Computed values

At the PBEsol on r²SCAN+rVV10 geometries level, the 180° DW on (101̄0) in wurtzite-type Al₀.₆₆₇Ga₀.₃₃₃N (IDB* zigzag wall, one random alloy configuration, 216-site supercell) (remark: not checked against measurements) shows a domain wall formation energy (DWE) of 280 mJ/m² and an average Peierls-type barrier for one-step motion of a flat domain wall of 539 mJ/m². According to DD-r²SCAN, Tc in an interstitial position (Tcᵢ) in diamond cubic Si (spin state with total moment 1 μB for defect charge 0 and 2 μB for defect charge -1) has a generalized coordinate change ΔQ, charge states 0/-1 of 0.41 amu^½ Å and a ΔR_max between charge states 0 and -1 of 0.02 Å. At the RPBE on r²SCAN+rVV10 geometries level, one Mn atom on free-standing monolayer 1T-HfS2 with one S vacancy in the upper face (remark: the same calculation in r2SCAN+rVV10 missed its lab check) shows a binding strength at the deepest site, measured from the isolated atom (positive if bound) of 2.47 eV, a saddle-point energy for passing through, measured from the free-atom limit of -0.03 eV, an energy relative to an adatom on the pristine sheet at its deepest site of -0.44 eV and an energy change from an adatom on the pristine sheet to the transition state for crossing the sheet of 1.99 eV. According to PBEsol with spin-orbit coupling, monolayer α-In₂Se₃ (biaxial strain: -2%, starting geometry for relaxation: polar, metal coordination: 4 (bottom), 6 (top)) (remark: not checked against measurements; another form is lower than the polar one) has a zone-center VBM energy with the top-side vacuum level set to zero of -6.106 eV and an E_CBM(Γ) − E_vac (top side) of -5.351 eV.